First-principles data

Q: What does LAK on r2SCAN geometries give for a Zn atom (bonded to 4 O at 1.90 to 2.08 Å) in amorphous InGaZnO4 (cooled at 270 K/ps) (defect-free, quenched sample 6) (remark: such values missed their lab check; a learned potential made the glass; the sign means little, as η is near 1)?
A: The C_Q (e²qQ/h) of ⁶⁷Zn is 29.0 MHz.